Q: What does mBEEF give for BaBiAs (P21/m, #11)?
A: The formation energy is -0.86 eV/atom.

Task: estimate the r2SCAN meta-GGA result for ScCdNi4 (F-43m, #216).
Answer: formation energy -0.35 eV/atom

Task: estimate the SevenNet-l3i5 (machine-learned potential) result for Mg3Nb2O8 (R-3m, #166).
Answer: formation energy -2.63 eV/atom

Q: What does DFT-LDA give for In4NAs2Sb (P3m1, #156) (remark: doubtful: it includes the strain energy of another functional's geometry)?
A: The formation energy is 0.05 eV/atom.

Task: estimate the r2SCAN meta-GGA result for LiBO2 (I-42d, #122).
Answer: formation energy -2.56 eV/atom
In the lab, LiBO2 (P21/c) shows a formation enthalpy of -1032.2 kJ/mol (298.15 K).

Q: What does r2SCAN meta-GGA give for Ga6PN3Sb2 (Cm)?
A: The formation energy is -0.06 eV/atom.

Task: estimate the RPA@r2SCAN result for AgScS2 (P-4m2, #115).
Answer: formation energy -1.29 eV/atom

Task: estimate the rev-vdW-DF2 result for Ca2RhPt3 (R-3m).
Answer: formation energy -0.86 eV/atom

Q: What does WC give for Ta3Si4 (I4/mmm, #139)?
A: The formation energy is -0.42 eV/atom.

Task: estimate the HSE06 hybrid DFT result for GeSbSe3 (R3m, #160) (remark: doubtful: it includes the strain energy of another functional's geometry).
Answer: formation energy -0.11 eV/atom

Q: What does DFT-LDA give for ZrCuGa5 (P4/mmm, #123)?
A: The formation energy is -0.30 eV/atom.

Task: estimate the DFT (PBEsol) result for Sn2SSe (R-3m).
Answer: formation energy -0.45 eV/atom